DFT results

| formula | space group | system | method | remark | result |
|---|---|---|---|---|---|
| bixbyite indium oxide | Ia-3, #206 | Ga(In)-Mo(In) pair, charge +3, on the In site with 6 O at 2.13 to 2.23 Å, atom: Ga with 5 O at 1.94 to 2.06 Å, part of the defect | r2SCAN ΔSCF | such values missed their lab check, which had only other elements | core-level Ga 2p binding-energy shift (relative to Ga on In's site at charge 0) 1.09 eV; initial-state part of the Ga 2p shift (relative to Ga on In's site at charge 0) 1.12 eV; final-state (screening) part of the Ga 2p shift (relative to Ga on In's site at charge 0) -0.03 eV |
| a-Al2O3/(-201) β-Ga2O3 heterostructure | - | Ga atom (bonded to 5 O at 1.83 to 2.17 Å; 3.6 Å from the defect's centre; 0.2 Å into the β-Ga2O3 from the interface) at interstitial H (charge +1; 0.5 Å into the amorphous Al2O3 from the interface) in a stack | r2SCAN ΔSCF on HSE06 geometries | atoms' shifts narrowly missed their lab check; one small model of the interface; the glass has partly ordered | core-level Ga 2p binding-energy shift (relative to the same atom without the defect) 0.32 eV |
| beta-gallium oxide | C2/m, #12 | C(O)-Sn(Ga) pair, charge +1, on the O site with 3 Ga at 1.84 to 1.94 Å and the Ga site with 6 O at 1.94 to 2.07 Å, atom: Ga with 3 O at 1.85 to 1.89 Å and 1 C at 1.94 Å, 1.9 Å from the defect | HSE06 ΔSCF on r2SCAN geometries | such values missed their lab check, which had only other elements | core-level Ga 2p binding-energy shift (relative to the same site in the perfect crystal) -0.16 eV; core-level Ga 2p binding-energy shift (relative to the mean over Ga's sites in the perfect crystal) -0.12 eV |
| 4H-SiC | P63mc | F on C's site next to Ga on Si's site, 4H polytype, charge 0, on the Si site with 4 C at 1.89 to 1.90 Å and the C site with 4 Si at 1.89 Å, atom: Ga with 3 C at 1.94 to 1.95 Å and 1 F at 2.07 Å, part of the defect | PBEsol ΔSCF on r2SCAN geometries | such values missed their lab check, which had only other elements | core-level Ga 2p binding-energy shift (relative to Ga on Si's site at charge -1) 1.17 eV |
| Ga-Zn-O in the amorphous phase (Ga:Zn at. ratio 5:1) | - | Ga atom (neighbours O at 1.84, 1.84 and 1.86 Å; H at 1.62 Å; nearest metal Ga at 3.05 Å; 1.62 Å from the defect) at an O vacancy with one H 2.2 Å away (charge -1; as H on metal; the missing O was bonded to 2 Ga and 1 Zn; the metals nearest to the vacant site are Ga at 1.6 Å, Ga at 1.7 Å, Zn at 2.4 Å, Ga at 3.0 Å and Ga at 3.1 Å) | LAK ΔSCF on r2SCAN geometries | not checked against measurements; a learned potential made the glass; metals trap two of the electrons; without the cell's charged background, about 0.2 eV higher per unit of positive charge | core-level Ga 2p binding-energy shift (relative to its element's mean in the defect-free film) 0.42 eV |
| amorphous Ga-Zn oxide (Ga:Zn = 2:1) | - | Ga atom (with a share of the trapped electrons; neighbours O at 1.88, 1.98 and 2.03 Å; nearest metal Ga at 2.43 Å; 1.42 Å from the defect) at an O vacancy (charge 0; the missing O was bonded to 2 Ga and 1 Zn; nearest metals Ga at 1.4 Å, Ga at 1.7 Å, Zn at 2.3 Å, Ga at 3.1 Å and Ga at 3.1 Å) | r2SCAN ΔSCF | not checked against measurements; a learned potential made the glass | core-level Ga 2p binding-energy shift (relative to its element's mean in the defect-free film) 0.00 eV |
| amorphous Ga-Zn oxide (Ga:Zn = 1:1) | - | Ga atom (neighbours O at 1.82, 1.83 and 1.93 Å; H at 1.63 Å; nearest metal Ga at 3.05 Å; 1.63 Å from the defect) at an O vacancy holding one H (charge +1; as H on metal; the missing O was bonded to 1 Ga and 2 Zn; nearest metals Ga at 1.7 Å, Zn at 2.0 Å, Zn at 2.2 Å, Zn at 2.9 Å and Zn at 3.8 Å) | HSE06 ΔSCF on r2SCAN geometries | not checked against measurements; a learned potential made the glass; without the cell's charged background, about 0.2 eV higher per unit of positive charge | core-level Ga 2p binding-energy shift (relative to its element's mean in the defect-free film) 0.55 eV |
| amorphous In-Ga oxide (In:Ga = 1:5) | - | Ga atom (with a share of the trapped electrons; neighbours O at 1.86, 1.88 and 1.92 Å; nearest metal Ga at 2.59 Å; 1.59 Å from the defect) at an O vacancy (charge 0; the missing O was bonded to 3 Ga; nearest metals Ga at 1.4 Å, Ga at 1.6 Å, Ga at 2.8 Å, Ga at 3.2 Å and Ga at 3.4 Å) | r2SCAN ΔSCF | not checked against measurements; a learned potential made the glass | core-level Ga 2p binding-energy shift (relative to its element's mean in the defect-free film) -0.51 eV |